| formula | case | theory | normal kinetic energy of the W atom at 15.29 fs [eV] | normal kinetic energy of the W atom at 30.88 fs [eV] | normal kinetic energy of the W atom at 49.08 fs [eV] | normal kinetic energy of the W atom at 72.47 fs [eV] | normal kinetic energy of the W atom at 98.46 fs [eV] | normal kinetic energy of the W atom at 129.66 fs [eV] |
|---|---|---|---|---|---|---|---|---|
| bare WC(0001), ending in W | recoil ejection of W from the surface, kick along the outward normal to the W atom, which has 3 W-C bonds to the surface and is outermost, 0.88 nm² cell at 0 K, one trajectory after a recoil of 13.21 eV | r2SCAN molecular dynamics | 10.61 | 7.52 | 5.92 | 4.32 | 2.86 | 1.69 |